| Formula | Symmetry | Method | Result | lab value |
|---|---|---|---|---|
| BiTe2 (bismuth telluride) | P-3m1 | PBEsol | density 7.91 g/cm^3; density of states at the Fermi energy 0.67 per eV per atom | - |
| Sr2OF2 | P-3m1 | r2SCAN | density 4.60 g/cm^3; decomposition energy (negative if stable) 53 meV atom⁻¹; cohesive energy 5.32 eV atom⁻¹ | - |
| CaCl2 (calcium chloride) | Pa-3 | r2SCAN+rVV10 | density 2.41 g/cm^3; decomposition energy (negative if stable) 19 meV atom⁻¹; cohesive energy 4.40 eV atom⁻¹ | CaCl2 (Pnnm): cohesive energy = 290 kcal/mol (total bonding energy per mole of formula units); CaCl2 (hydrophilite, Pnnm): density = 2.15 g/cm³ |
| monoclinic InNbO4 | - | r2SCAN+rVV10 | density 6.27 g/cm^3; decomposition energy (negative if stable) -58 meV atom⁻¹; cohesive energy 6.03 eV atom⁻¹ | - |